rhombohedral Ag7O8(O2) (space group R-3m, No. 166); r²SCAN; density: 6.32 g cm⁻³; E_compound − E_competing phases: 37 meV per atom; atomisation energy per atom: 2.95 eV per atom; DOS at EF: 0.64 per eV per atom
PdTeS (space group Pca21); r²SCAN+rVV10; density: 6.38 g cm⁻³; E_compound − E_competing phases: 52 meV per atom; atomisation energy per atom: 3.64 eV per atom
LaAuO (space group P4/nmm); r²SCAN+rVV10; density: 9.59 g cm⁻³; atomisation energy per atom: 6.04 eV per atom
rhombohedral Mg8O7(OH)2 (space group R-3m, No. 166); r²SCAN+rVV10; density: 3.38 g cm⁻³; E_compound − E_competing phases: 9 meV per atom; atomisation energy per atom: 5.08 eV per atom
hexagonal W2IrB7 (space group P-6m2, No. 187); r²SCAN; density: 11.57 g cm⁻³; E_compound − E_competing phases: 36 meV per atom; atomisation energy per atom: 6.91 eV per atom; DOS at EF: 0.20 per eV per atom
LiZrHTeO6 (space group P1); r²SCAN+rVV10; density: 5.03 g cm⁻³; E_compound − E_competing phases: 11 meV per atom; atomisation energy per atom: 5.06 eV per atom
hexagonal Mg2Ti2NbN5 (space group P6_3mc, No. 186); r²SCAN; density: 5.15 g cm⁻³; E_compound − E_competing phases: 5 meV per atom; atomisation energy per atom: 5.87 eV per atom; DOS at EF: 0.05 per eV per atom
monoclinic V4Mo2O13 (space group C2/m, No. 12); r²SCAN; density: 4.38 g cm⁻³; E_compound − E_competing phases: 36 meV per atom; atomisation energy per atom: 5.92 eV per atom; DOS at EF: 0.15 per eV per atom
rhombohedral Cs2NaAu3Bi2 (space group R3m, No. 160); r²SCAN+rVV10; density: 8.14 g cm⁻³; atomisation energy per atom: 2.76 eV per atom
orthorhombic AgCuSe (space group Pnma, No. 62); r²SCAN+rVV10; density: 7.45 g cm⁻³; E_compound − E_competing phases: 37 meV per atom; atomisation energy per atom: 3.44 eV per atom [lab value: AgCuSe (eucairite): density 7.91 g/cm³ (calculated from X-ray cell)]
rhombohedral CoMnS2 (space group R3m, No. 160); r²SCAN; density: 3.79 g cm⁻³; atomisation energy per atom: 4.26 eV per atom
EuIr2Si2 (space group I4/mmm); GGA-PBE; density: 11.41 g cm⁻³; E_compound − E_competing phases: -119 meV per atom; atomisation energy per atom: 6.12 eV per atom; DOS at EF: 0.59 per eV per atom
monoclinic RbLiSi2O5 (space group P2_1/c, No. 14); r²SCAN; density: 3.09 g cm⁻³; E_compound − E_competing phases: 13 meV per atom; atomisation energy per atom: 5.67 eV per atom
PrCd2 (space group Fd-3m); GGA-PBE; density: 7.80 g cm⁻³; E_compound − E_competing phases: 39 meV per atom; DOS at EF: 0.77 per eV per atom
ThIr2Si2 (space group I4/mmm); r²SCAN; density: 12.54 g cm⁻³; E_compound − E_competing phases: 171 meV per atom; atomisation energy per atom: 6.90 eV per atom; DOS at EF: 0.50 per eV per atom
K6Na3Rh2O9 (space group P-1); r²SCAN; density: 3.25 g cm⁻³; E_compound − E_competing phases: 55 meV per atom; atomisation energy per atom: 3.52 eV per atom